First-principles data

* Ni5SnO4(BO3)2 in Pnma, #62: r²SCAN+U shifted to the HSE06 gap onset of direct absorption at 1 per μm 4.76 eV, computed onset above band gap 0.43 eV, onset of direct absorption at 10 per μm 5.17 eV, direct absorption at 589 nm 0.00 per μm, efficiency of an ideal solar cell 0.5 μm thick by direct absorption 0.0 %
* SrNiPtGe2 in I-4m2, #119: r²SCAN interband ε2 (0.5 eV) 52, interband ε2 (0.75 eV) 30, interband ε2 (1 eV) 13, interband ε2 (1.25 eV) 9.5, interband ε2 (1.5 eV) 8.7, interband ε2 (2 eV) 8.2
* K3Sr2BiO6 in C2/m, #12: r²SCAN hole mass (at 5° from a) 3.3 m_e, hole mass (along b) 4.5 m_e, hole mass (at 5° from the normal to the ab plane) 18 m_e
* Co2NiSi2 in Pmma, #51: r²SCAN mean Bader charge (Co) -0.42 e, mean Bader charge (Ni) -0.14 e, mean Bader charge (Si) 0.50 e